Relaxed structures from a DFT study of a free-standing (111) film of 5 cation layers cut from monoclinic (P21/c) ZrO2; at -3% biaxial strain, bare

They can include metastable forms, forms that only their symmetry keeps from distorting, and reference structures, such as a clean host or a free molecule. Many lattices were held, and may come from another functional. Learned potentials proposed many of the starting structures, and made any amorphous part.

A film (40 O and 20 Zr atoms), relaxed in r2SCAN+rVV10:
60
Lattice="7.1085 0 0 -3.0551 6.5407 0 0 0 27.8" pbc="T T F"
O -1.59 6.083 6.984
O -0.66 1.76 7.247
O 1.45 5.568 7.203
O 3.029 2.215 7.457
Zr 4.762 0.991 7.956
Zr 1.193 1.254 7.952
Zr -0.467 4.864 8.128
Zr 2.853 4.308 8.216
O 1.032 3.418 8.646
O 4.859 3.997 8.64
O 3.112 6.236 9.005
O 2.897 0.062 9.076
O 4.853 1.685 9.905
O 0.896 1.258 10.063
O 2.883 3.962 10.299
O -0.47 4.427 10.452
Zr 4.838 3.484 10.832
Zr 1.12 3.142 10.922
Zr 6.128 0.317 10.979
Zr 2.426 0.016 11.135
O -2.45 5.618 11.54
O 1.319 6.152 11.627
O -0.705 2.2 11.886
O 2.526 1.87 11.951
O 1.238 3.843 12.887
O 4.45 3.451 12.959
O -0.64 6.099 13.283
O 6.175 0.031 13.381
Zr 1.305 5.656 13.804
Zr 2.587 2.513 13.936
Zr -2.394 5.314 13.863
Zr 5.995 2.171 13.998
O 4.18 1.255 14.421
O 0.833 1.729 14.517
O 2.852 4.375 14.842
O -1.044 3.985 14.913
O -2.332 5.958 15.848
O 0.899 5.628 15.916
O 5.982 1.677 16.173
O 2.642 2.21 16.261
Zr 0.822 1.271 16.666
Zr 4.229 0.971 16.823
Zr -0.928 4.687 16.878
Zr 2.462 4.342 16.969
O 0.662 3.4 17.348
O 4.418 3.865 17.501
O 2.352 0.03 17.737
O 2.45 6.143 17.895
O 0.352 1.224 18.724
O 4.19 1.592 18.796
O 2.443 3.83 19.16
O -0.839 4.411 19.154
Zr 4.448 3.521 19.584
Zr 0.659 2.963 19.673
Zr 2.058 0.034 19.848
Zr 5.597 0.295 19.844
O 4.274 5.613 20.344
O 5.853 2.26 20.596
O 0.855 6.067 20.553
O 1.785 1.745 20.816
